* RbCuThSe3 (space group Cmcm): r2SCAN+rVV10 Cu–Se nearest-neighbor distance 2.45 Å, Th–Se nearest-neighbor distance 2.89 Å, Rb–Se nearest-neighbor distance 3.41 Å
* orthorhombic B3BaCsH12 (space group P2_12_12): DFT (r2SCAN) average atomic basin volume of cesium from Bader analysis 40.2 Å³, average atomic basin volume of barium from Bader analysis 25.6 Å³, average atomic basin volume of boron from Bader analysis 3.8 Å³, average atomic basin volume of hydrogen from Bader analysis 11.1 Å³
* trigonal AgF9Li2Rb3 (space group P-3m1): DFT (r2SCAN) enthalpy of formation -2.4 eV atom⁻¹
* monoclinic Au4PdTi (space group C2/m): DFT (r2SCAN) (remark: metallic, and in good metals electrons carry most of the heat) bulk-to-shear modulus ratio 3.61, speed of sound (longitudinal) 3.85 km/s, transverse sound velocity 1.73 km/s, mean acoustic wave velocity 1.95 km/s, Debye temp. 228 K, κ_L,min 0.63 W m-1 K-1
* tetragonal GeHfRh4Zn2 (space group P4/mmm): DFT (r2SCAN) stiffness coefficient c11 307 GPa, stiffness coefficient c12 137 GPa, stiffness coefficient c13 181 GPa, stiffness coefficient c33 252 GPa, stiffness coefficient c44 93.1 GPa, stiffness coefficient c66 110 GPa
* orthorhombic Mg3P2Pd4Pt3 (space group Cmmm): DFT (r2SCAN) Fermi-level DOS projected onto Pd 4d orbitals (per eV per Pd atom) 0.18, Fermi-level DOS projected onto Pt 5d orbitals (per eV per Pt atom) 0.18, Fermi-level DOS projected onto P 3p orbitals (per eV per P atom) 0.35
* tetragonal Br5Cs4Tl (space group I4): r2SCAN+rVV10 average volume per atom 45 Å3/atom
* Pd2IrTe2 (space group Ibam): DFT (r2SCAN) plasma energy ħω_p 3.47 eV, Fermi velocity v_F (rms) 5.45 ×10⁵ m/s, electrical resistivity times electron MFP 23.6 ×10⁻¹⁶ Ω m², min. plasma freq. 3.21 eV, ω_p,max 3.62 eV, product of bulk resistivity and mean free path (ρ_0λ) along the optimal axis 20.6 ×10⁻¹⁶ Ω m²